According to ωB97X-D3(BJ), gaseous SnMe3(NSi2H6)⁺ (doublet, cation of: (disilylamido)trimethyltin) has a zero-point energy of 4.499 eV. At the ωB97X-D3(BJ) level, gaseous ZnMe(iPr)⁺ (doublet, cation of: isopropyl(methyl)zinc) shows a zero-point energy of 3.448 eV. According to ωB97X-D3(BJ), gaseous Si(tBu)Cl2 (name: (tert-butyl)dichlorosilicon) has a zero-point energy of 3.431 eV. According to ωB97X-D3(BJ), gaseous TiCpCl3⁻ (doublet, anion of: trichloro(cyclopentadienyl)titanium) has a zero-point energy of 2.403 eV.